First-principles data

Formula, Symmetry, System, Theory, Remark, Result
monoclinic Y8ZnAl2, No. 12, -, DFT-PBEsol, -, density of states within about 0.4 eV of the Fermi level 1.060 states/eV per atom; shear modulus (Hill average) 23.82 GPa; Young's modulus (Hill average) 61.82 GPa; Poisson's ratio (Hill average) 0.298; longitudinal speed of sound in a polycrystal 4.195 km/s; transverse speed of sound in a polycrystal 2.251 km/s
orthorhombic SrCo2Ga3, No. 63, "substitutional Ni on the Co site, 1 in 8", hybrid DFT (HSE06), -, density of states within about 0.4 eV of the Fermi level 0.410 states/eV per atom
monoclinic In6N2AsPSb2, No. 8, -, SCAN+rVV10, -, density of states within about 0.4 eV of the Fermi level 0.172 states/eV per atom
Hf2RhNiCu2Al2, P-4m2, "neutral Hf-on-Rh antisite, 32-atom cell", r2SCAN-L, -, density of states within about 0.4 eV of the Fermi level 0.579 states/eV per atom
CoAgCu3, R3m, -, DFT (r2SCAN), -, density of states within about 0.4 eV of the Fermi level 0.414 states/eV per atom; spin polarisation near the Fermi level -33.02 %; largest spin moment on one atom 2.010 μB
tetragonal PdNi5Se8, No. 119, "neutral Se self-interstitial, 28-atom cell", hybrid DFT (HSE06), -, density of states within about 0.4 eV of the Fermi level 0.391 states/eV per atom
orthorhombic Fe14CoGe, No. 65, "neutral vacancy on the Fe sublattice (site 3 of 6), 32-atom cell", DFT (r2SCAN), -, density of states within about 0.4 eV of the Fermi level 0.582 states/eV per atom; spin polarisation near the Fermi level -44.91 %; net spin moment of the cell 75.54 μB; largest spin moment on one atom 2.955 μB
orthorhombic Ga2NAs, No. 26, "neutral As-on-Ga antisite (site 2 of 2), 32-atom cell", DFT-PBEsol, -, density of states within about 0.4 eV of the Fermi level 0.045 states/eV per atom
trigonal Nb3TiC2Ge2, No. 156, "substitutional Zr on the Ti site, 1 in 4", DFT-PBEsol, -, density of states within about 0.4 eV of the Fermi level 0.462 states/eV per atom
monoclinic Ta2Mo2SSe7, No. 6, "substitutional Bi on the Se site (site 4 of 7), 1 in 14", optB88-vdW, -, density of states within about 0.4 eV of the Fermi level 0.516 states/eV per atom
monoclinic MgHf4S8, No. 12, "substitutional P on the S site (site 2 of 3), 1 in 16", OFR2, -, density of states within about 0.4 eV of the Fermi level 0.323 states/eV per atom
TiSbSe4, -, "neutral vacancy on the Se sublattice (next to 2 Sb and 1 Ti) in a sheet, 36-atom cell", HISS, -, density of states within about 0.4 eV of the Fermi level 0.181 states/eV per atom
tetragonal VW3Pd2, No. 99, -, hybrid DFT (HSE06), -, density of states within about 0.4 eV of the Fermi level 0.666 states/eV per atom; energy of mixing from V2Pd and W2Pd in the P4/nmm structure 16.97 meV/atom
tetragonal HfZrSn, No. 129, -, WC, -, density of states within about 0.4 eV of the Fermi level 0.809 states/eV per atom
SrAu2AgZn2, P-3m1, "neutral Au-on-Ag antisite, 36-atom cell", r2SCAN+D3(BJ)-ATM, doubtful, density of states within about 0.4 eV of the Fermi level 0.386 states/eV per atom
ScPt6In, P4/mmm, -, HSEsol, -, density of states within about 0.4 eV of the Fermi level 0.473 states/eV per atom